Al4 Au1 Zn1 (space group I41/amd) | DFT-PBEsol | bulk resistivity at room temperature: 8 μΩ cm
B1 Ru3 Zr1 (space group Pm-3m) | DFT-r2SCAN | bulk resistivity at room temperature: 10 μΩ cm
C1 La2 Rh1 (space group Immm) | DFT-PBEsol | bulk resistivity at room temperature: 51 μΩ cm
Mg1 Rh3 Ti2 (space group P4/mmm) | DFT-PBEsol | bulk resistivity at room temperature: 45 μΩ cm
In3 Li1 Sc3 Si2 (space group P-62m), using the Sc3CuIn3Si2 cell parameters | DFT-PBEsol | bulk resistivity at room temperature: 34 μΩ cm
Al3 Zr2 (space group Fdd2) | DFT-r2SCAN | bulk resistivity at room temperature: 36 μΩ cm
Au1 Pt1 (space group P4/mmm), superlattice period 3 + 3 | DFT-PBEsol | bulk resistivity at room temperature: 16 μΩ cm; vs experiment: Au0.5Pt0.5 (alloy): resistivity 43.5 μΩ cm (quenched single-phase solid solution, approximate maximum near 50% Au)
Zr3TaSi4 (space group Pm) | DFT-PBEsol | bulk resistivity at room temperature: 29 μΩ cm
CaAgIn (space group I4/mmm), on the lattice of CaMgIn | DFT-PBEsol | bulk resistivity at room temperature: 33 μΩ cm
LiMgPdSn (space group F-43m) | DFT-r2SCAN | bulk resistivity at room temperature: 8 μΩ cm
Ca1 Ru2 Sb2 (space group I4/mmm), using the LaRu2Sb2 cell parameters | DFT-PBEsol | bulk resistivity at room temperature: 25 μΩ cm
Nb1 P1 Sb1 W1 (space group Imm2) | DFT-r2SCAN | bulk resistivity at room temperature: 26 μΩ cm
Zr4CO3 (space group P2/m), on the lattice of Zr4CN3 | DFT-r2SCAN | bulk resistivity at room temperature: 39 μΩ cm
Ag1 Cd1 Cu1 (space group I4mm) | DFT-PBEsol | bulk resistivity at room temperature: 5 μΩ cm
Hf2TiNbN4 (space group P3m1) | DFT-PBEsol | bulk resistivity at room temperature: 34 μΩ cm
Hf2 In1 N1 (space group R-3m) | DFT-r2SCAN | bulk resistivity at room temperature: 24 μΩ cm